compound & symmetry & system & method & avg. NN distance (C) [angstrom] \\
\hline
Ge2SiCAs4O2 & P1 & 2 + 2 superlattice & DFT-PBEsol & 1.352 \\